Computed values

| crystal | space group | functional | result |
|---|---|---|---|
| Ti2Co2Ir2ZnIn | P-4m2, No. 115 | r²SCAN | ε2^inter(0.5 eV) 26; ε2^inter(0.75 eV) 33; ε2^inter(1 eV) 25; ε2^inter(1.25 eV) 15; ε2^inter(1.5 eV) 16; ε2^inter(2 eV) 22 |
| La2RhPd3Al4 | P-4m2, No. 115 | r²SCAN | ε2^inter(3 eV) 7.4; ε2^inter(5 eV) 6.2 |
| Y8IrGe3Te4 | R-3m, No. 166 | r²SCAN+rVV10 | ε2^inter(0.5 eV) 19; ε2^inter(0.75 eV) 13; ε2^inter(1 eV) 11; ε2^inter(1.25 eV) 15; ε2^inter(1.5 eV) 13; ε2^inter(2 eV) 9.8 |
| NbAl | P4/mmm, No. 123 | r²SCAN | ε2^inter(0.5 eV) 74; ε2^inter(0.75 eV) 44; ε2^inter(1 eV) 31; ε2^inter(1.25 eV) 24; ε2^inter(1.5 eV) 21; ε2^inter(2 eV) 17 |
| YPd4Zn2Al | R-3m | r²SCAN | ε2^inter(3 eV) 6.6; ε2^inter(5 eV) 5.8 |
| Sr2Ag5In4 | Fmmm, No. 69 | r²SCAN | ε2^inter(3 eV) 9.0; ε2^inter(5 eV) 3.0 |
| Rb2Mg5Tl3 | I4/mmm, No. 139 | r²SCAN | ε2^inter(0.5 eV) 28; ε2^inter(0.75 eV) 13; ε2^inter(1 eV) 19; ε2^inter(1.25 eV) 21; ε2^inter(1.5 eV) 21; ε2^inter(2 eV) 21 |
| Ti6C5O | C2/m, No. 12 | r²SCAN | ε2^inter(3 eV) 15; ε2^inter(5 eV) 11 |
| AlB2-type MoB2 | - | r²SCAN | ε2^inter(0.5 eV) 41; ε2^inter(0.75 eV) 65; ε2^inter(1 eV) 44; ε2^inter(1.25 eV) 41; ε2^inter(1.5 eV) 38; ε2^inter(2 eV) 26 |
| LaAg3Ga2 | Cmmm, No. 65 | r²SCAN | ε2^inter(3 eV) 9.6; ε2^inter(5 eV) 6.5 |
| Hf5Ga2Bi | I4/mcm, No. 140 | r²SCAN | ε2^inter(3 eV) 13; ε2^inter(5 eV) 11 |
| NbCrB4 | P6/mmm, No. 191 | r²SCAN | ε2^inter(0.5 eV) 53; ε2^inter(0.75 eV) 56; ε2^inter(1 eV) 56; ε2^inter(1.25 eV) 39; ε2^inter(1.5 eV) 32; ε2^inter(2 eV) 21 |